Crystal, Space group, Case, Functional, Remark, Result
Zn3Al2Te6, "R3, rhombohedral", -, "the study of doping limits (r2SCAN, against HSE06's band edges)", -, n-type Fermi-level pinning position below the conduction band edge 1.051 eV; p-type dopability limit above the valence band edge 0.42 eV
NbRe, "Cmmm, orthorhombic", dilute-limit Ta incorporation, r2SCAN, -, E_sol(Ta) -0.56 eV; ΔH_sol(Ta) at saturation 1.16 eV; Ta solute misfit volume ΔV 3.1 Å³
BaZnBe2O4, "P-62c, hexagonal", (20-23) surface, r2SCAN, -, E_surf 1.02 J/m²
TiPt12In3, "Im-3m, cubic", -, r2SCAN, -, net magnetic moment μ 0.00 μB per atom
ZnWN2, P63/mmc, -, "the study of doping limits (r2SCAN, against HSE06's band edges)", -, n-type Fermi-level pinning position below the conduction band edge 1.198 eV; p-type dopability limit above the valence band edge -1.06 eV
In2Ti2O7, "C2/m, monoclinic", -, r2SCAN+rVV10, -, bulk modulus B_0 142 GPa
ScAlGe, "Cmcm, orthorhombic", -, "r2SCAN, at 300 K with vibrations", -, vibrationally corrected r²SCAN volume at 300 K 18.11 Å3/atom
Ba2Ce2O5, Pbam, -, r2SCAN, -, ρ 5.98 g cm⁻³; decomposition energy (negative if stable) 52 meV/atom; cohesive energy (E_coh) 6.15 eV/atom
Na3VO4, Pmn21, -, an optimally tuned hybrid, -, theoretical E_g 7.27 eV
delta′-dititanium nitride, -, (100) surface, "the study of a molecule's splitting in DFT (r2SCAN, on a path from the gas that only a learned potential relaxed)", on (100), dissociative adsorption barrier of gas-phase H2O (r2SCAN) 0.00 eV
Mn2Mo3O8, P63mc, "neutral O vacancy, O-rich", r2SCAN, -, energy of formation 4.72 eV
Y2Cr2O7, "Fd-3m, cubic", -, r2SCAN, -, bulk modulus B_0 210 GPa
DyCo2Ge2, I4/mmm, -, r2SCAN, 4f levels left out, theoretical E_g 0.00 eV
AlGePo, "R-3m, rhombohedral", -, HSE06, -, theoretical lowest direct bandgap 0.61 eV; theoretical band gap including spin-orbit coupling 0.32 eV
palmierite-type strontium orthovanadate, -, (10-11) surface, band alignment in G0W0 (on r2SCAN's bands), about 2.0 eV more on a face of like energy; the crystal distorts in a learned potential, ionisation energy of the most stable surface (G₀W₀) 6.45 eV; electron affinity χ at the G_0W_0 level 0.29 eV
Rb2Sb4S7, "P21/c, monoclinic", (100) surface, r2SCAN, -, E_surf 0.17 J/m²